Simulation summary

[DFT-r2SCAN] heavily Ti-doped 4H-SiC (P6_3mc) with 2.78% substitution on the Si sublattice (1.3×10²¹ cm⁻³), r2SCAN cell dimensions of the dopant-free crystal, periodic neutral dopants, k site 4-fold coordinated by C, local point group 3m, spin-orbit effects excluded (remark: not checked against measurements; another form is close in energy, and other methods may prefer it): center of gravity of the titanium d level in the conduction band referenced to the valence band maximum = 3.12 eV, E_bottom(Ti d level in CB) − EV = 2.52 eV, high-energy edge of the titanium d level in the conduction band, measured from the top of the valence band = 5.08 eV, proportion of states occupied in the conduction-band Ti d level = 0.0 %, dopant (Ti) contribution to the Ti d level within the conduction band (CB) = 57 %